Calculated properties

We ran DFT (r2SCAN) on IrNi3La4 (Pm) and found that its average volume per atom is 23.2 Å3/atom.

When InAuOs2Hf3 (Cmmm) is calculated with revTPSS, the average volume per atom is 18.2 Å3/atom.

When AlCd2LiS4 (P2_1) is calculated with r2SCAN+rVV10, the average volume per atom is 22.1 Å3/atom.

When NbHf2LaN4 (R-3m) is calculated with DFT (PBEsol), the average volume per atom is 12.4 Å3/atom.

We ran DFT (r2SCAN) on LaInN2 (Pnma) and found that its average volume per atom is 15.5 Å3/atom.

When KAlSi3CS6 (R3m) is calculated with r2SCAN+rVV10, the average volume per atom is 18.6 Å3/atom.

When PtZn2O4 (Imma) is calculated with hybrid DFT (HSE06), the average volume per atom is 11.2 Å3/atom.

When ZnCdTh2As2N2 (Pccm) is calculated with r2SCAN+rVV10, the average volume per atom is 19.4 Å3/atom.

When K3Ba(CN2)(OCN)3 (P1) is calculated with DFT (r2SCAN), the average volume per atom is 16.4 Å3/atom.

When Ga3Mg3N5 (R3m) is calculated with hybrid DFT (HSE06), the average volume per atom is 11.8 Å3/atom.

When TlIn2(OH)F8·H2O (P2_1/m) is calculated with HSE06+D3, the average volume per atom is 13.7 Å3/atom.

When Re7W (Fm-3m) is calculated with DFT (r2SCAN), the average volume per atom is 14.9 Å3/atom.

When V3Cu4 (Cmme) is calculated with DFT (PBEsol), the average volume per atom is 12.0 Å3/atom.

We ran DFT (r2SCAN) on BaTi6Tc4Bi2 (P4/mmm) and found that its average volume per atom is 20.4 Å3/atom.

When K3SeF (Pnma) is calculated with hybrid DFT (HSE06), the average volume per atom is 27.5 Å3/atom.

We ran DFT (r2SCAN) on GdAg24InAl6F48 (P1) and found that its average volume per atom is 13.3 Å3/atom.